DFT results

GGA-PBEsol gives KHgCl3 (Pm-3m) a near-Fermi-level density of states (DOS, window half-width ≈ 0.2 eV) of 0.088 states/eV per atom.
GGA-PBEsol gives NbTi2Si6 (C222) a near-Fermi-level density of states (DOS, window half-width ≈ 0.2 eV) of 0.306 states/eV per atom.
BLYP gives Fe5W3 (Im-3m) a near-Fermi-level density of states (DOS, window half-width ≈ 0.2 eV) of 1.022 states/eV per atom, a spin polarization around the Fermi energy of 38.83 % and a largest local spin magnetic moment μ_spin of 2.450 μB.
DFT-LDA predicts that Sb2GaAs3 (P3m1) has a near-Fermi-level density of states (DOS, window half-width ≈ 0.2 eV) of 0.235 states/eV per atom.
GFN1-xTB (tight binding) predicts that ZrSi4C3Ge2 (P3m1) has a near-Fermi-level density of states (DOS, window half-width ≈ 0.2 eV) of 0.508 states/eV per atom.
rev-vdW-DF2 predicts that TaWC2 (R-3m) (+1.2% uniaxial strain along [1-100]) (remark: doubtful: the k-mesh, or the interpolation on it, may be too coarse) has a near-Fermi-level density of states (DOS, window half-width ≈ 0.2 eV) of 0.381 states/eV per atom.
vdW-DF-C09 predicts that MoZrN2 (P4/mmm) (on the lattice of HfZrN2) has a near-Fermi-level density of states (DOS, window half-width ≈ 0.2 eV) of 0.748 states/eV per atom and an average Fermi velocity of 4.551 10⁵ m/s.
GGA-PBE gives dimanganese phosphide (P-62m) (no spin) (remark: doubtful: the average over energy may be far from the value at the Fermi level itself, and can even change the other way) a near-Fermi-level density of states (DOS, window half-width ≈ 0.2 eV) of 1.073 states/eV per atom.
RPBE gives V2RuFe (P4/mmm) (-0.8% biaxial strain in the (100) plane) a near-Fermi-level density of states (DOS, window half-width ≈ 0.2 eV) of 1.162 states/eV per atom, a spin polarization around the Fermi energy of 30.96 %, a largest local spin magnetic moment μ_spin of 1.795 μB, a strain energy of 1.364 meV atom⁻¹ and a direction-averaged in-plane stress σip (positive for tension) of -2.180 GPa.
r²SCAN+rVV10 predicts that InBNAs (P3m1) (at 1 GPa) has a near-Fermi-level density of states (DOS, window half-width ≈ 0.2 eV) of 0.356 states/eV per atom.
GGA-PBEsol predicts that TbTe2 (P4/nmm) (+2.25% biaxial strain in the (001) plane, other dimensions held) has a near-Fermi-level density of states (DOS, window half-width ≈ 0.2 eV) of 2.719 states/eV per atom, a spin polarization around the Fermi energy of -93.27 %, a largest local spin magnetic moment μ_spin of 5.658 μB and a direction-averaged in-plane stress σip (positive for tension) of 3.156 GPa.
r²SCAN gives Hf2TiMoN4 (P4mm) a near-Fermi-level density of states (DOS, window half-width ≈ 0.2 eV) of 0.475 states/eV per atom.
PW91 gives B11 TiCu a near-Fermi-level density of states (DOS, window half-width ≈ 0.2 eV) of 0.598 states/eV per atom and an average Fermi velocity of 3.831 10⁵ m/s.
DFT-LDA predicts that CoPd3Ni2 (C2/m) (-3% uniaxial strain along [001]) has a near-Fermi-level density of states (DOS, window half-width ≈ 0.2 eV) of 1.302 states/eV per atom, a spin polarization around the Fermi energy of -69.53 %, a largest local spin magnetic moment μ_spin of 1.849 μB, a strain energy of 9.445 meV atom⁻¹ and a tension-positive uniaxial stress of -7.989 GPa.
DFT-LDA predicts that mercurous fluoride (F-43m) has a near-Fermi-level density of states (DOS, window half-width ≈ 0.2 eV) of 0.398 states/eV per atom and an average Fermi velocity of 6.091 10⁵ m/s.
rVV10 gives Si5CGe4 (R3m) a near-Fermi-level density of states (DOS, window half-width ≈ 0.2 eV) of 0.062 states/eV per atom.
GGA-PBEsol predicts that Mg2AsTe2 (P63/mmc) has a near-Fermi-level density of states (DOS, window half-width ≈ 0.2 eV) of 0.685 states/eV per atom.
optB88-vdW gives W2SiGe (C2/m) a near-Fermi-level density of states (DOS, window half-width ≈ 0.2 eV) of 0.684 states/eV per atom and an average Fermi velocity of 6.458 10⁵ m/s.
optB86b-vdW predicts that SbNiS3 (C2/m) (at 3 GPa) has a near-Fermi-level density of states (DOS, window half-width ≈ 0.2 eV) of 0.466 states/eV per atom.
PBE+D3(BJ) predicts that CuAl3 (P-3m1) has a near-Fermi-level density of states (DOS, window half-width ≈ 0.2 eV) of 0.337 states/eV per atom and an average Fermi velocity of 10.02 10⁵ m/s.
DFT-LDA gives Ge5C3 (Cm) (-1.5% biaxial strain in the (001) plane) a near-Fermi-level density of states (DOS, window half-width ≈ 0.2 eV) of 0.136 states/eV per atom.
GGA-PBEsol predicts that RuNbN2 (Pmm2) has a near-Fermi-level density of states (DOS, window half-width ≈ 0.2 eV) of 0.496 states/eV per atom and an average Fermi velocity of 3.497 10⁵ m/s.
vdW-DF-cx predicts that IrCo2Ag (P4/mmm) has a near-Fermi-level density of states (DOS, window half-width ≈ 0.2 eV) of 1.331 states/eV per atom, an average Fermi velocity of 2.883 10⁵ m/s, a spin polarization around the Fermi energy of -58.91 % and a largest local spin magnetic moment μ_spin of 1.765 μB.
GGA-PBEsol gives Li2PbSn (P4/mmm) (remark: doubtful: the k-mesh, or the interpolation on it, may be too coarse) a near-Fermi-level density of states (DOS, window half-width ≈ 0.2 eV) of 0.401 states/eV per atom and an average Fermi velocity of 9.944 10⁵ m/s.